Simulation summary

Calculations on S migration by the interstitial mechanism in Ni (space group Fm-3m) (ferromagnetic, at the highest saddle for diffusion in three dimensions, S next to 6 Ni) with RPBE yield a shortest S-Ni distance of 1.93 Å, a distance of S from the nearest ideal Ni site of 1.26 Å and a length of S's hop of 2.51 Å.